At the optB88-vdW//rev-vdW-DF2 level, the reaction Ru(acac)2(CO)2* + O* → Ru(acac)2(CO)* + CO2* on Ru(10-11) (acac: acetylacetonate) (remark: this method puts whole depositions too far uphill) shows a surface reaction energy ΔE, each adsorbate in its own cell of 0.34 eV.
According to r²SCAN+rVV10//rev-vdW-DF2, the decomposition CH₃CCH₂* → CH₃C* + CH₂* on θ-CuAl₂(101) with Al/Cu termination (remark: not checked against measurements) has a surface reaction energy ΔE, each adsorbate in its own cell of 0.97 eV.